First-principles data

formula; space group; case; functional; remark; result
ZrSSe; P2/m; neutral S vacancy, 24-atom cell, from the pure elements; LDA; doubtful: it includes the strain energy of another functional's geometry; formation energy E_f 3.2 eV
Cu2In; Cmcm, No. 63; (001)-oriented surface, 6.4 Å film; r²SCAN; doubtful; mean density of states in a window of roughly ±0.2 eV centred on EF 0.478 states/eV per atom
Ge3C; R-3m, No. 166; (11-20)-oriented surface, 7.3 Å film; PBEsol; -; mean density of states in a window of roughly ±0.2 eV centred on EF 0.444 states/eV per atom
SrPbTi6O14; Pm, No. 6; -; PBEsol; -; "hole effective mass (harmonic mean over directions) 1.798 m_0; median ħω of optical transitions 5.861 eV; energy of mixing ΔE_mix (reference states: PbTi3O7 and SrTi3O7, both in space group P21/m) -1.018 meV/atom"